DFT results

Zn2SnPbPBi2Sb (space group P1), 2 + 2 superlattice | GGA-PBEsol | mean distance from Pb to its 4 nearest neighbours: 2.887 Å
V4Pt (space group R-3m) | OFR2 (remark: doubtful: it includes the strain energy of another functional's geometry) | formation energy: -0.30 eV/atom
Fe3CoAl4 (space group P4/mmm) | GGA-PBEsol | net magnetic moment: 0.22 μB/atom
Nb2C (space group P-3m1) | HSE | volume: 13.9 Å³/atom
TiNi2SiGe (space group I4mm), superlattice period 1 + 1 | MACE-MPA-0 (machine-learned potential) | elastic Debye temperature: 470.2 K
cubic perovskite SrNbO3 | TASK | density of states within about 0.4 eV of the Fermi level: 0.237 states/eV per atom
GeSe2 (space group P42/nmc) | r2SCAN+D3(BJ) | volume: 25.6 Å³/atom
SiGeS2Se2 (space group C2/m), superlattice period 2 + 2 | rev-vdW-DF2 | volume: 26.7 Å³/atom
CoNiSi2 (space group Pmm2), 1 + 1 superlattice | MVS | net magnetic moment: 0.11 μB/atom
AuIn4Sb (space group R-3m) | rev-vdW-DF2 | density of states within about 0.4 eV of the Fermi level: 0.424 states/eV per atom
Ba2Pt2InSnGe4 (space group P4mm), superlattice period 2 + 2 | HSE | volume: 23.4 Å³/atom
TiNbCu4Al2 (space group P4/mmm), superlattice period 2 + 2 | MACE-MPA-0 (machine-learned potential) | volume: 13.8 Å³/atom
Pb2CdSe3 (space group Immm) | PET-OMAD-S (machine-learned potential) | volume: 26.3 Å³/atom
NbCoSi (space group F-43m) | r²SCAN | bulk modulus: 208 GPa
LiMgYAg (space group I-4m2), superlattice period 3 + 3 | HSE | density of states within about 0.4 eV of the Fermi level: 0.679 states/eV per atom
Y3ZrIr4 (space group P4/mmm) | PET-OMAD-S (machine-learned potential) | formation energy: -0.78 eV/atom
Hf4Ni (space group I4/mmm) | r²SCAN | formation energy: -0.15 eV/atom
CoPdGe2 (space group Pmc21), 1 + 1 superlattice | PET-OMat-S (machine-learned potential) | volume: 14.8 Å³/atom
Ba2H2O2BrCl (space group P3m1), superlattice period 1 + 1 | PBEsol+D3(BJ) | mean electron effective mass: 0.40 m_e
Ca2ZrSiO6 (space group P4/mmm), 2 + 2 superlattice | r²SCAN | formation energy: -3.14 eV/atom
HfInN2 (space group P4/nmm), superlattice period 2 + 2 | r²SCAN | volume: 12.2 Å³/atom
YBiIn2O6 (space group P-3m1), superlattice period 1 + 1 | GGA-PBEsol | mean electron effective mass: 0.45 m_e
CsRbCaMgSb2 (space group Pm), superlattice period 2 + 2 | GGA-PBEsol (remark: doubtful) | hole mass (harmonic mean over directions): 0.820 m_e
PTeS2 (space group P1) | GGA-PBEsol | density: 3.178 g/cm³ | mean distance to the nearest neighbour: 2.205 Å | lattice constant a: 4.801 Å | lattice constant b: 6.035 Å | lattice constant c: 8.858 Å | mean distance from P to its 3 nearest neighbours: 2.142 Å
CuSbTe2 (space group R-3m) | r²SCAN | density: 5.135 g/cm³ | mean distance to the nearest neighbour: 2.578 Å | lattice constant a: 4.497 Å | lattice constant c: 24.40 Å | mean distance from Sb to its 6 nearest neighbours: 3.079 Å; vs lab value: a = 4.22, c = 29.9 Å (Bi2Te3-like hexagonal, 298 K)
M-type LuTaO4 (space group C2/c) | TPSS (remark: doubtful: it includes the strain energy of another functional's geometry) | formation energy: -3.28 eV/atom
Mo2SiP (space group P21/c), superlattice period 2 + 2 | rMS-RPBEl (remark: doubtful: it includes the strain energy of another functional's geometry) | formation energy: -0.37 eV/atom
HfMoTa2O8 (space group P2/m), 1 + 1 superlattice | rev-vdW-DF2 | formation energy: -2.66 eV/atom
BaSrCaMg (space group Pmm2), superlattice period 3 + 3 | r²SCAN | bulk modulus: 15 GPa
BaHOBr (space group P63mc) | PBEsol+D3(BJ) | mean electron effective mass: 0.37 m_e
Ba2CuAgSb2 (space group P-3m1), superlattice period 2 + 2 | HSE | calculated band gap: 0.49 eV
NbS2 (space group R-3m) | r2SCAN+D3(BJ) | lattice constant a: 3.366 Å | lattice constant c: 18.07 Å | density: 4.412 g/cm³ | mean distance to the nearest neighbour: 2.471 Å | mean distance from S to its 3 nearest neighbours: 2.471 Å; vs lab value: NbS2 (rhombohedral, R3m): density 4.4 g/cm³ (298 K)